At the harmonic transition-state theory on optB88-vdW//rev-vdW-DF2 level, the reaction Ni(Me-amd)2* → Ni(Me-amd)* + Me-amd* on Ni/Si-terminated NiSi(111) precovered with 1.3 Me-amd per nm² (1.54 nm² cell, Me-amd: N,N'-dimethylacetamidinate) (remark: the same calculation in rev-vdW-DF2 missed its lab check on clean surfaces' barriers; the surface itself rearranges; may be too fast, as any rise to the separated fragments isn't counted) shows a base-10 logarithm of the forward reaction rate constant in s⁻¹ at 200 °C of 7.9, a base-10 logarithm of the forward reaction rate constant in s⁻¹ at 300 °C of 8.9, a base-10 logarithm of the forward reaction rate constant in s⁻¹ at 400 °C of 9.6 and a log10 of the reactive sticking coefficient at 300 °C, neglecting site blocking by the layer of 0.0.
At the r²SCAN on r²SCAN+rVV10 geometries level, a Ti atom (bonded to 4 N, and to As of the surface) of intact adsorbed Ti(NMe2)4 on clean GaAs(110) (areal coverage of 0.74 per square nanometer) (remark: less sure, as electrons probably drifted into a level that the hole pulls down) shows a Bader atomic charge q(Ti) in the core-hole final state, hole charge counted of 1.66 e and a Bader electrons gained by the adsorbate upon core-hole creation (overestimates the charge transfer) of 0.55.
At the HSE06 on r²SCAN geometries level, an O atom (bonded to 4 Zn; 3.06 Å from the defect) at an O vacancy holding one H (charge +1; as H on metal; the missing O was bonded to 1 In and 3 Zn; nearest metals In at 1.8 Å, Zn at 2.1 Å, Zn at 2.2 Å, Zn at 2.2 Å and In at 3.3 Å) in amorphous ternary oxide containing indium and zinc in a mole ratio of 1 to 3 (remark: such values missed their lab check; a learned potential made the glass) shows a ¹⁷O QCC (C_Q) of -2.17 MHz.
According to r²SCAN, an In atom (with a share of the trapped electrons; neighbours O at 2.11, 2.13, 2.13 and 2.23 Å; nearest metal In at 3.07 Å; 2.0 Å from the defect) at an O vacancy (charge 0; the missing O was bonded to 3 In; nearest metals In at 1.6 Å, In at 2.0 Å, In at 2.1 Å, Zn at 3.6 Å and Zn at 3.6 Å) in amorphous In-Zn oxide (In:Zn = 2:1) (remark: not checked against measurements; a learned potential made the glass; with the core hole its sign may differ) has an In 1s XPS binding energy shift (initial-state approximation) referenced to the mean of all In sites in the defect-free film of 0.51 eV and an initial-state contribution to the In 1s binding energy shift, referenced to the same atom with no defect present of 0.54 eV.
At the LAK on r²SCAN geometries level, an O atom (bonded to 4 Zn; 3.28 Å from the defect) at interstitial H (charge -1; as H on metal; nearest metals Zn at 1.7 Å, Ga at 1.8 Å, Zn at 2.2 Å, Zn at 3.0 Å and Zn at 3.1 Å) in amorphous ternary oxide containing gallium and zinc in a mole ratio of 1 to 5 (remark: such values missed their lab check; a learned potential made the glass; usually not the lowest form at this charge; the sign means little, as η is near 1) shows a ¹⁷O QCC (C_Q) of -2.09 MHz.
According to HSE, an O monovacancy paired with interstitial H in ZrSiO4 (I4_1/amd) (charge 0, spin 1/2, about Cs symmetry, nucleus: O with 1 Si at 1.63 Å and 2 Zr at 2.18 to 2.20 Å, 2.18 Å from the atom with the most spin) (remark: this charge is never the stable one) has a ¹⁷O A_iso of 9.30 MHz, a ¹⁷O dipolar hyperfine coupling T (A∥ = a_iso + 2T) of -1.54 MHz, a local spin population from Voronoi analysis of 0.043 electrons, a s-orbital spin population in the atom's PAW sphere of -0.001 electrons and a local p-channel spin population (PAW-sphere projection) of -0.011 electrons.
At the optB88-vdW//rev-vdW-DF2 level, HCOOH* → HCOO* + H* on Ru(10-15) precovered with 1.2 dmbd nm⁻² (1.69 nm² cell, dmbd: 2,3-dimethylbutadiene) (remark: not checked against measurements; an adsorbed state may be short-lived) shows a reaction energy for separately adsorbed reactants and products of -1.35 eV.
According to rev-vdW-DF2, the band of the twist of CH2 bonded to C and Ru (mixed with the rock of CH2 bonded to C and Ru; the lower in wavenumber of 2 such; one mode per cell) at the reacting site after the step Ru(dmbd)(CO)3 → Ru(dmbd)(CO)2* + CO* (dmbd = 2,3-dimethylbutadiene) on clean Al(111) (cell covering 1.1 square nanometres) (remark: not checked against measurements; the product may have lower forms) has an infrared band strength per cell for out-of-plane polarisation of 0.3 km/mol.
At the HISS + transition-state theory with a kT/h prefactor level, a Ga dangling bond back-bonded to three N atoms near the interface of Si3N4 on the polar faces of Al0.25Ga0.75N (0.6 Å into the Al0.25Ga0.75N from interface 1, the metal face, (0001), of Al0.25Ga0.75N against Si3N4, total charge 0, reaction: Ga-H → bare Ga + H on a nearby anion) (remark: one path at one site in one model; a route with other bond changes is lower; not checked against measurements) shows a log10(k_forward [s⁻¹]), ZPE included, at 125 °C of -22.2 and a log10(k_forward [s⁻¹]), ZPE included, at 400 °C of -7.6.
According to rev-vdW-DF2, an ordered monolayer of the thiol C12H23F3S (R-SH → RS* + H*, R = 12,12,12-trifluorododecyl, H* on a surface anion) on bare GaN(10-10) (4.06 molecules per nm², 2 per cell) (remark: this kind of calculation missed its lab check) has a film thickness from the topmost atom of the uncoated substrate to the topmost atom of the monolayer, ignoring hydrogen of 13.8 Å.
According to RPBE-D3//r²SCAN+rVV10, GeH4/wz-ZnO(10-10), hydroxylated (terminal OH: 3.0 nm⁻², bridging OH: 3.0 nm⁻², H2O: 3.0 nm⁻²) (non-dissociative adsorption, θ = 0.75 nm⁻²) (remark: not checked against measurements) has an adsorption energy E_ads (negative = exothermic) of -0.33 eV.
At the r²SCAN+rVV10 level, the reaction O-H* + SiMe2Cl2 → O-SiMe2Cl* + HCl (first ligand exchange) on amorphous SiO2 with 4.1 OH per nm² (1.45 nm² cell) (remark: one patch of a glass that a learned potential made) shows a ZPE correction to the activation energy relative to the adsorbed state of -0.01 eV, a change in zero-point energy from the separated reactants to the transition state of 0.00 eV, a ZPE(adsorbed pre-reaction complex) − ZPE(separated reactants) of 0.01 eV and a zero-point energy correction to the reaction energy (separated reactants to separated products) of -0.13 eV.
At the LAK + Landauer transport level, titanium at the Σ19 (331)[1-10] symmetric tilt grain boundary in fcc copper (substituted for Cu, areal solute concentration 0.9 atoms/nm²) (remark: the same calculation in r2SCAN missed its lab check on pure metals' clean boundaries; may not be converged) shows an impurity-induced excess boundary resistance (resistance × area) of 0.137 fΩ m², a resistance-area product of 0.401 fΩ m², a 1 − T̄ (T̄ = mean electron transmission probability) of 31.6 % and a Landauer–Büttiker conductance per unit area of 0.7888 ×10¹⁵ S/m².
At the optB86b-vdW on r²SCAN geometries level, Mo on Al's site in V2AlC (P63/mmc) (remark: not checked against measurements) shows a heat of solution of molybdenum (references: bulk Mo and bulk Al) of 1.13 eV.
At the B3LYP-D4/C-PCM level, Si–Ge bond scission in SiH2(OH)-GeH3, a molecular model of SiGe, via acidic hydrolysis with H3O⁺ in water (direct mechanism with no adduct intermediate, 3 additional explicit waters, etchant concentration 1 mol/L) (remark: this method missed its lab check; probably too high, as the hydronium must stay beside the bond; ωB97M-V's barriers for Ge and SiGe are far above those from measured etch rates) shows a Gibbs free energy increase at 25 °C between the two points that define the ωB97M-V barrier of 137.4 kJ/mol.
According to r²SCAN with semicore states, an O atom (bonded to 1 In, 2 Ga and 1 Zn at 1.89 to 2.16 Å) in amorphous In-Ga-Zn oxide (In:Ga:Zn = 1:2:1) (defect-free, quenched sample 6) (remark: such values missed their lab check; a learned potential made the glass) has a ¹⁷O QCC (C_Q) of -2.66 MHz.
According to HISS, interstitial H near the Ge(001)/HfO2 interface (interface 2 (lower (001) face of Ge, against HfO2), 5.3 Å into the Ge, coordinated by 2 Ge in charge state +1 and by 1 Ge in charge state -1) (remark: one site in one model; its depth differs with its charge; the same calculation in HSE06 missed its lab check) has a (+1/-1) charge transition level above the Ge VBM of 0.68 eV.
At the r²SCAN+rVV10 level, the etch step HF(g) → F (on 1 In) + H (on 1 As) (HF splitting its H-F bond, starting over In and As) on clean InAs(110) surface (computational cell spanning 1.57 nm² in the surface plane) shows a zero-point energy correction to the barrier relative to the adsorbed reactant of -0.12 eV, a ΔE_ZPE of the transition state vs. separated reactants of -0.08 eV, a zero-point energy term in the adsorption energy of the pre-reaction complex of 0.04 eV and a zero-point vibrational energy (ZPVE) contribution to the reaction energy from isolated reactants to product of -0.01 eV.
According to PBE0-D3(BJ)/SMD//B3LYP-D4 with 12 explicit outer waters, the reaction [Sn(C6H5O2)(H2O)2]⁺(aq) ⇌ [Sn(C6H4O2)(H2O)2](aq) + H⁺(aq) (ligand, in any protonation state: catecholate) (remark: the same calculation in ωB97M-V/SMD missed its lab check; the method's mean absolute error on like measurements is 2.2 log units) has a pKa value at 25 °C of 1.0.
According to G0W0@ωB97X-D3(BJ)//ωB97X-D3(BJ), gaseous MoO(OEt) (name: ethoxooxomolybdenum) (remark: not checked against measurements) has an E_B of occupied level 1 (numbered from the HOMO, degenerate levels grouped) of 7.8 eV, an E_B of occupied level 2 (numbered from the HOMO, degenerate levels grouped) of 9.1 eV, an E_B of occupied level 3 (numbered from the HOMO, degenerate levels grouped) of 11.1 eV, an E_B of occupied level 4 (numbered from the HOMO, degenerate levels grouped) of 11.1 eV, an E_B of occupied level 5 (numbered from the HOMO, degenerate levels grouped) of 11.3 eV and an E_B of occupied level 6 (numbered from the HOMO, degenerate levels grouped) of 11.4 eV.
According to LAK ΔSCF on r²SCAN geometries, an O atom (neighbours Ga at 1.83 Å (which has 4 O), Ga at 1.92 Å (5 O), In at 2.14 Å (5 O); 2.6 Å from the defect) at an O vacancy holding one H (charge +1; as H on metal; the missing O was bonded to 1 In and 2 Ga; nearest metals Ga at 2.0 Å, In at 2.1 Å, Ga at 3.0 Å, Ga at 3.1 Å and Ga at 3.6 Å) in amorphous ternary oxide containing indium and gallium in a mole ratio of 1 to 5 (remark: not checked against measurements; a learned potential made the glass; without the cell's charged background, about 0.2 eV higher per unit of positive charge) has an O 1s XPS binding energy shift vs. the mean over O atoms in the defect-free film of 0.51 eV.
According to r²SCAN, a Ga substitutional on Al paired with a N substitutional on O in sapphire (Al2O3) (charge -1, C1 symmetry, atom: the defect's N, with 3 Al and 1 Ga as neighbours) has a largest wavenumber from the one-atom partial Hessian (rest of the lattice frozen) of 877 1/cm, an Einstein wavenumber along the intermediate principal axis (all other atoms fixed) of 782 1/cm and a ν̃_E (softest axis, all other atoms fixed) of 565 1/cm.
At the LAK with a full core hole on r²SCAN geometries level, an O atom (neighbours In at 2.11 Å (which has 5 O), In at 2.13 Å (6 O), In at 2.30 Å (5 O), In at 2.38 Å (6 O); 1.7 Å from the defect) at an O vacancy (charge +2; the missing O was bonded to 3 In; nearest metals In at 2.0 Å, In at 2.3 Å, In at 2.7 Å, In at 3.2 Å and In at 3.3 Å) in amorphous In-Zn oxide (In:Zn = 5:1) (remark: such values missed their lab check; a learned potential made the glass) shows an O K-edge absorption onset shift relative to the same atom without the defect of 0.07 eV and a shift in the center of gravity of the O K-edge absorption relative to the same atom without the defect of -0.79 eV.
According to HSE, interstitial H near the Si(111)/SiO2 interface (0.1 Å from interface 1 on the amorphous SiO2 side, Fermi level at the Si VBM, H2 molecules as reference, 2 Si neighbours (q = +1), 1 Si neighbours (q = -1)) (remark: one site in one model; not checked against measurements) has an E_form(q = +1) of 0.35 eV and an E_form(q = 0) of 1.06 eV.
At the r²SCAN level, diffusion of the interstitial O along the coincidence interface of IrAl(110) with Ta-terminated WC-type TaN(0001) (9:16 coincidence cell, rotation angle 5.9°, TaN strained by -0.4% and -4.2%) (remark: this method missed its lab check; an idealized interface) shows an E_m along [001] of 2.87 eV, an E_m along [1-10] of 2.87 eV, a minimum migration barrier over directions, relative to the bulk value of 2.61 eV and a migration barrier in the easiest direction minus the bulk's, plus the segregation energy of -1.00 eV.
At the r²SCAN on HSE06 geometries level, a Si substitutional on Zr paired with a Ti substitutional on Zr in monoclinic ZrO2 (P2_1/c) (charge -1, spin 1/2, about C1 symmetry, nucleus: Ti with 7 O at 2.01 to 2.37 Å and 1 Si at 2.84 Å, part of the defect and with the most spin) (remark: not checked against measurements) shows a ⁴⁷Ti quadrupolar coupling constant of -39.6 MHz.
According to rev-vdW-DF2 on r²SCAN+rVV10 geometries, the reaction Si-OH + H2S → Si-SH + H2O of one molecule with one Si-OH bond in non-crystalline SiO2 with 1 mol of OH per 6 mol of Si (simulation cell Si36O75H6) (at a representative 1.62 Å Si–O bond, with the attacked Si coordinated by 4 O, and the leaving O by 1 H and 1 Si at 114° to that bond) (remark: the same calculation in r2SCAN+rVV10 missed its lab check on reaction energies; the glass is a bond-switching model) has an energy of reaction (referenced to the free gas and pristine glass, with the byproduct desorbed to the gas phase, negative when favorable) of 0.61 eV.
At the r²SCAN level, an In atom (bonded to 5 O; 3.52 Å from the defect) at interstitial H (charge +1; as a hydroxyl; nearest metals In at 2.5 Å, In at 2.5 Å, In at 2.6 Å, In at 3.1 Å and Ga at 3.3 Å) in amorphous In-Ga-Zn oxide (In:Ga:Zn = 3:2:1) (remark: such values missed their lab check, which had only other elements; a learned potential made the glass) shows a ¹¹⁵In quadrupolar coupling constant C_Q of -289 MHz and an asymmetry η_Q of the quadrupole coupling tensor of 0.82.
According to r²SCAN+rVV10, a freestanding (011)-oriented HfO2 thin film 8 cation layers thick, cut from the ferroelectric orthorhombic Pca2_1 phase (uncapped clean surfaces, c-axis polar) (remark: not checked against measurements; it may have no barrier to the lower form; only metastable) has a polar displacement at the film centre normalised to bulk, projected on the bulk polarisation direction of 50 %, an in-plane polar displacement of cations relative to anions at the film centre (magnitude) of 0.151 Å and a cation off-centring towards the positive face, measured relative to the anions at the film centre of 0.053 Å.
At the HSE06 ΔSCF on r²SCAN+rVV10 geometries level, a C atom (in C8H20N2Ti; bonded to 2 H, N and C; one of 4 alike) of the adsorbed product of the step O-H* + O-Ti(NEt2)3* → (O)2Ti(NEt2)2* + HNEt2 (earlier: Ti(NEt2)4 binds at O-H and loses NEt2 as HNEt2) on hydroxylated anatase TiO2(001) surface (4.7 terminal OH/nm²) (areal coverage of 0.78 per square nanometer) (remark: its lab check passed, but had no case like this; the real surface's full reconstruction is left out; the product may have lower forms) shows a C 1s binding energy (referenced to the vacuum level of the adsorbate-free surface, calibrated to one measured line) of 291.05 eV.
At the r²SCAN level, a Ni substitutional on Hf in hafnon (HfSiO4) (M_tot = 3 μ_B at q = -1, M_tot = 2 μ_B at q = -2) (remark: a real capture probably passes through an excited state; from an extrapolated curve; such barriers missed their lab check, and real ones can be far lower) shows a classical hole-capture energy barrier from the crossing of the configuration-coordinate curves, initial charge -2 of 0.11 eV.
At the HSE06 (partly with r²SCAN force constants) + T-matrix and Boltzmann transport level, interstitial P in bixbyite In2O3 (Ia-3) (net charge +5 per defect, number density 1 x 10^20/cm^3, scattering by free charge carriers excluded) (remark: the same calculation in r2SCAN missed its lab check on dopants that give free carriers; the defect's scattering is probably a little low; rough, as an atom is too loosely held to be harmonic) shows a lattice thermal conductivity suppression (1 − κ_L/κ_L,0) at 300 K of 58 % and an added lattice thermal resistivity Δ(1/κ_L) at 300 K of 110 m K/kW.